DFT results

SCAN+rVV10 predicts that PtSn$_{2}$WS$_{8}$ (space group P2/m) has a density of states N(E) averaged over approximately E$_{F}$ ± 0.4 eV of 0.223 states/eV per atom.
SevenNet-0 (machine-learned potential) predicts that MgCd3ZnS3Se2 (space group Cm) (Cm order with 42% unlike pairs) has a mean atomic volume of 25.6 Å^3/atom.
rVV10 gives Ga3PAs2 (space group Immm) an enthalpy of formation of 0.01 eV per atom.
HSE06 predicts that Mg$_{4}$Rb$_{2}$Cs$_{2}$Sb$_{3}$As (space group I4mm) (in the unit cell of Cs$_{2}$K$_{2}$Mg$_{4}$Sb$_{3}$As) has an elastic modulus C$_{13}$ of 12.57 GPa, an elastic modulus C$_{33}$ of 25.79 GPa, an elastic modulus C$_{44}$ of 8.79 GPa, a polycrystalline Poisson's ratio ν (Hill average) of 0.239, a speed of sound (longitudinal, polycrystalline) of 3.133 km s⁻¹ and a polycrystalline transverse sound velocity of 1.834 km s⁻¹.